DFT results

DFT (PBEsol) gives Ba2SrTiMoO8 [R3m] (remark: doubtful) a mean distance from Ba to its 4 nearest neighbours of 2.684 Å.
DFT (PBE) predicts that ordered Ba<sub>0.5</sub>Ca<sub>0.5</sub>FCl [Imma, no. 74] has a mean distance from Ba to its 4 nearest neighbours of 2.721 Å.